[PBEsol] a single Rh adatom on one layer of pseudomorphic Co on Rh(111) (remark: a lower site may have been missed; it's partly embedded in the top layer; the added element's arrangement is assumed): energy change when the adatom swaps with a surface atom = -0.180 eV
[PBEsol] isolated Mo adatom on Al(111) with 25% Mn in the top layer (remark: the adatom is metastable, as it's lower once it enters or rearranges the surface; the adatom is partly embedded, or the surface buckles under it; the added element's arrangement is assumed): energy change when the adatom swaps with a surface atom = -0.731 eV
[r2SCAN+rVV10] adsorbed Mo monomer on a pseudomorphic Rh double layer on Cu(111) (remark: the adatom is metastable, as it's lower once it enters or rearranges the surface; the adatom is partly embedded, or the surface buckles under it; probably depends on the cell's size; the slab's magnetism may be an artefact; the added element's arrangement is assumed): energy change when the adatom swaps with a surface atom = -0.565 eV
[PBEsol] adsorbed Al monomer on Pt(111) stretched biaxially by 3%: energy change when the adatom swaps with a surface atom = 0.016 eV
[PBEsol] single Al atom adsorbed on Pd(100): energy change when the adatom swaps with a surface atom = -0.139 eV